Computed values

ScYAl2O6 (P-3m1), +1.6% biaxial strain in the (11-20) plane, other dimensions held by GGA-PBEsol => direction-averaged hole mass m$_{h}$ (harmonic mean) 1.176 m_0, ΔE vs. the undeformed cell 7.289 meV/atom, average in-plane stress (tensile positive) 6.641 GPa
PbHfBa$_{2}$O$_{6}$ (P4/mmm) by GGA-PBEsol (remark: doubtful) => direction-averaged hole mass m$_{h}$ (harmonic mean) 0.818 m_0